crystal & space group & system & functional & remark & result \\
\hline
NaK2RbBr4 & P2/m & biaxially strained by +3% in the (001) plane, cell otherwise fixed & PBEsol & - & minimum optical phonon frequency ω_min at the Γ point (imaginary modes negative) 34.97 cm-1; average electronic part of the relative permittivity 2.610; polarization-averaged long-wavelength refractive index 1.615 \\
BaTa2Se6 & P-31m & - & LDA & doubtful & average electronic part of the relative permittivity 13.38; polarization-averaged long-wavelength refractive index 3.658 \\
ZnAgIn & P-6m2 & - & r2SCAN & - & density of electronic states g(E) within roughly 0.2 eV on either side of the Fermi level 0.276 states/eV per atom; mean Fermi velocity ⟨vF⟩ 12.01 10⁵ m/s \\
Ba2Au & Fm-3m & - & PBEsol & - & heat of formation -0.45 eV atom⁻¹ \\